crystal  system  theory  remark  segregation energy from the film's middle (negative if favorable) [eV per N]
isolated slab with 6 metal-atom layers built from bulk P42/nmc HfO$_{2}$ in the (101) orientation  indexed on a 3.6 × 3.6 × 5.2 Å cell, bare, doped with 2 N for O and 1 O vacancy per 45 Å² cell, dopants in the outermost cation layer  PBEsol on r²SCAN+rVV10 geometries  the same calculation in r2SCAN+rVV10 missed its lab check; the doped film is only metastable; the doped film is only metastable with the dopants in the middle  -0.281
a free-standing (001) film of 6 cation layers cut from polar orthorhombic (Pca21) Hf0.5Zr0.5O2  polar axis c, Hf and Zr in alternate planes, 1×2 cell, with 2 × (OH⁻ added on the positive face and H⁺ added on the negative face), doped with 2 N for O and 1 O vacancy per 53 Å² cell, dopants in the outermost cation layer at the polarization's positive face  one-shot HSE06 on r²SCAN+rVV10 orbitals and geometries  the same calculation in r2SCAN+rVV10 missed its lab check; includes a lasting rearrangement of the host; includes the doped film's leaving its phase with the dopants in the middle  -0.316